Computed values

## α-cristobalite SiO2(101) with 4.9 single silanols per nm², etch step (*O)3SiF + H2O(g) → (*O)2SiF(OH) + *OH (H2O breaking the Si-O back bond; biaxially strained by +2%), 1.70 nm² cell
r2SCAN+rVV10 results
slab valence band maximum (VBM) including surface states, relative to vacuum, before reaction: -8.14 eV
LUMO level of the slab before the etch step (E_vac = 0): -1.54 eV
Δμz per cell (TS − initial surface, z pointing out of the surface): 0.14 e Å

## H-terminated Si(100)-(2×1) (one H per dimer atom), etch step (*Si)2(*SiH)CH + H2O2(g) → (*Si)(*SiH)CH(OH) + *Si(OH) (H2O2 breaking the C-Si back bond; C in place of the reacting Si atom), cell area 1.18 nm²
r2SCAN+rVV10 results
remark: its k-points omit Γ, so the gap may be too wide
slab valence band maximum (VBM) including surface states, relative to vacuum, before reaction: -5.20 eV
LUMO level of the slab before the etch step (E_vac = 0): -3.55 eV
highest occupied orbital energy ε_HOMO of the slab relative to E_vac (post-step, any volatile product removed): -5.00 eV
slab LUMO energy vs. vacuum after reaction, with any gas-phase product removed: -3.16 eV